Simulation summary

Q: What does PET-MAD-S 1.6 (machine-learned potential) give for Hf<sub>2</sub>VTaSi<sub>4</sub> [#47]?
A: The softest optical mode frequency at q = 0 (negative if unstable) is -104.2 cm^-1.